reaction Ru(C6H6)(chd)* → Ru(cyclo[CCHCHCHCHCH])(chd)* + H* on Ru(10-15) precovered with 5.9 O per nm², 1.69 nm² cell, chd: 1,3-cyclohexadiene by rev-vdW-DF2 (remark: this method missed its lab check on clean surfaces' barriers; the layer rearranges into a higher form than its reference, and a lower one may exist; an adsorbate's ring lies on the surface, and has nearly left its metal; the search may have missed a lower arrangement of the layer) => transition-state energy relative to the adsorbed reactant 0.52 eV
scission of surface-bound CH2CH2C(O)CHCCCH into surface-bound CH2CH2CO and CHCCCH on Ir(100) by rev-vdW-DF2 (remark: this method missed its lab check; close to its periodic image, so may depend on the cell's size; the barrier may be too low, as DFT didn't follow the whole path) => transition-state energy relative to the adsorbed reactant 0.72 eV